Computed values

LDA run on SiGeN2O [P1, No. 1] (remark: doubtful: it includes the strain energy of another functional's geometry) finished: excess enthalpy over a mechanical mixture of Cc Ge2N2O and Cc Si2N2O = -0.961 meV atom⁻¹
r2SCAN run on CsCl3 [R-3m, No. 166], on the lattice of CsBr3 (remark: without LO-TO splitting) finished: top zone-centre optical mode = 255 cm⁻¹